crystal, symmetry, functional, driving force (−ΔE) for reaction with solid copper [eV per Cu atom], first-step copper uptake by weight of starting material [%]
tetragonal Ta5C4N, I4/m, r2SCAN, 0.00, 0.0
trigonal YHfN2F, P-3m1, r2SCAN, 0.00, 0.0